Computed values

crystal  symmetry  method  density ρ [g/cc]  formation energy ΔE_cp relative to the most competing phases [meV atom⁻¹]
V2Si3O11  R3m  r2SCAN+U  2.04  80